Computed values

## AlInNSb (P3m1, No. 156), sheared by +3% between the [11-20] and [1-100] axes
CHGNet 0.3.0 (machine-learned potential) results
strain energy: 0.467 meV atom⁻¹
shear component of the stress tensor: 0.236 GPa

## GaO6Sc3 (R3, No. 146), (11-20) biaxial strain, ε = -3%
DFT (PBEsol) results
strain energy: 19.57 meV atom⁻¹
average in-plane normal stress (+ tensile, − compressive): -9.467 GPa

## Cd3Se2Te2Zn (Pm, No. 6), (001) biaxial strain, ε = -2.25%
PET-OMat-S (machine-learned potential) results
strain energy: 6.668 meV atom⁻¹
average in-plane normal stress (+ tensile, − compressive): -1.509 GPa

## 2H-AsIn, (0001) in-plane biaxial strain of -4.5%, no out-of-plane cell relaxation
revPBE results
strain energy: 50.64 meV atom⁻¹
average in-plane normal stress (+ tensile, − compressive): -6.347 GPa

## Bi2Pd3S2 (R-3m, No. 166), sheared by +3.6% between the [0001] and [1-100] axes
SevenNet-0 (machine-learned potential) results
strain energy: 1.220 meV atom⁻¹
shear component of the stress tensor: 0.510 GPa

## α-quartz O2Si (P3221, No. 154), (10-10) biaxial strain, ε = -1.2%
rigid-ion Morse (force field) results
strain energy: 1.177 meV atom⁻¹
average in-plane normal stress (+ tensile, − compressive): -1.262 GPa

## ZnCd3S4 (Cm), +3% uniaxial strain along [001]
PET-OMat-S (machine-learned potential) results
strain energy: 3.845 meV atom⁻¹
uniaxial stress σ (positive in tension): 1.718 GPa

## Hf2O8TiZr (P-42m, No. 111), (001) biaxial strain, ε = -1.2%
MACE-MPA-0 (machine-learned potential) results
strain energy: 4.332 meV atom⁻¹
average in-plane normal stress (+ tensile, − compressive): -5.350 GPa

## SnPt2Se6, sheet, +2% biaxial strain in its plane
DFT (PBEsol) results
strain energy: 8.474 meV atom⁻¹
average in-plane stress (tensile positive): 1.663 N/m

## Cu2O4Zn (I41/a, No. 88), (110) biaxial strain, ε = -1%
PET-OMAD-S (machine-learned potential) results
strain energy: 1.138 meV atom⁻¹
average in-plane normal stress (+ tensile, − compressive): -1.722 GPa

## CuAu-ordered AlAs2Ga (P-4m2, No. 115), -0.5% strain applied along the [100] axis
DFT-LDA results
strain energy: 0.208 meV atom⁻¹
uniaxial stress σ (positive in tension): -0.586 GPa

## Cd3HgS3Se (Pm, No. 6), +3% strain applied along the [001] axis
SevenNet-l3i5 (machine-learned potential) results
strain energy: 3.288 meV atom⁻¹
uniaxial stress σ (positive in tension): 1.318 GPa

## Mo2N3V (P-6m2, No. 187), (11-20) biaxial strain, ε = +2.4%
PET-OMat-S (machine-learned potential) results
strain energy: 25.17 meV atom⁻¹
average in-plane normal stress (+ tensile, − compressive): 16.84 GPa

## HgPt2Te3 (P-3m1, No. 164), (0001) in-plane biaxial strain of -3%, no out-of-plane cell relaxation
MACE-MPA-0 (machine-learned potential) results
strain energy: 22.69 meV atom⁻¹
average in-plane normal stress (+ tensile, − compressive): -4.904 GPa

## CrMoO6 (Amm2, No. 38), (001) biaxial strain, ε = +1.5%
MACE-MPA-0 (machine-learned potential) results
strain energy: 2.247 meV atom⁻¹
average in-plane normal stress (+ tensile, − compressive): 1.579 GPa

## HgZn3S3Te (Cm), -1.5% uniaxial strain along [001]
Stillinger-Weber (force field) results
strain energy: 1.324 meV atom⁻¹
uniaxial stress σ (positive in tension): -1.208 GPa